[Tersoff (force field)] 2H-carborundum [P6_3mc], uniaxial strain ε = +1% along [11-20]: total energy per atom referenced to zero strain = 1.567 meV atom⁻¹, uniaxial tensile stress (negative in compression) = 4.969 GPa
[SCAN+rVV10] monoclinic TaNbPt2S6Se2 [Cm]: DOS within ~0.4 eV of EF = 0.327 states/eV per atom, ΔH_mix relative to NbPtS3Se (Pm) and TaPtS3Se (Pm) = -0.119 meV atom⁻¹
[PET-OMat-S (machine-learned potential)] NaLaTe2 [P-3m1]: cell volume per atom = 35.9 Å^3/atom
[PET-OMat-S (machine-learned potential)] tetragonal Nb2NiSi2 [P4/mbm]: bulk modulus = 180 GPa
[SCAN+rVV10] orthorhombic TaMoNiPt [Pmmm]: formation energy = -0.43 eV atom⁻¹
[DFT-PBEsol] monoclinic Ca2AlGaNb2O10 [C2]: cell volume per atom = 12.7 Å^3/atom
[DFT-r2SCAN] rhombohedral Ti3VC2 [R-3m]: cell volume per atom = 12.5 Å^3/atom
[BEEF-vdW] triclinic KSO4 [P-1]: formation energy = -1.53 eV atom⁻¹; vs measured: formation enthalpy = -1916.1 kJ/mol for K2S2O8 (298 K)
[RS-DDH] monoclinic Au2HgSiS3Se [Cm]: theoretical energy band gap = 1.25 eV
[rev-vdW-DF2] CuAlSe2 [P42/m] (remark: doubtful: it includes the strain energy of another functional's geometry): E − E(I-42d) = 121.9 meV atom⁻¹
[DFT-r2SCAN] monoclinic BaGeAs2O8 [C2/m], under biaxial strain of -1% in the (001) plane: total energy per atom referenced to zero strain = 1.742 meV atom⁻¹, mean biaxial stress (tension positive) = -2.024 GPa
[DFT-r2SCAN] trigonal Hf2Ta3WC6 [P-3m1]: DOS within ~0.4 eV of EF = 0.291 states/eV per atom